With GW (G0W0 from r2SCAN), we obtain for As1 F1 S3 Se2 in P1, #1 a theoretical energy gap of 1.9 eV.